Crystal, Space group, Functional, Result
cubic CuHf4S8, F-43m, r²SCAN, interband ε2 (3 eV) 7.5; interband ε2 (5 eV) 4.4
monoclinic PbSe2, C2/m, r2SCAN+rVV10, electron density of states mass 0.48 m_e; effective density of conduction states at 300 K 8.4e+18 per cm³; distance to the next conduction band 0.58 eV; hole mass 0.91 m_e; hole density of states mass 2.7 m_e; effective density of valence states at 300 K 1.1e+20 per cm³